With RPBE on r2SCAN geometries, we obtain for Bi on C's site in WC (P-6m2) (rich limits set by the pure elements or spontaneous vacancies, ignoring other compounds) (remark: not checked against measurements) a defect formation energy of dissolved Bi, W-rich chemical potentials, bulk Bi reference of 11.08 eV and a defect formation energy of dissolved Bi, C-rich chemical potentials, bulk Bi reference of 11.49 eV.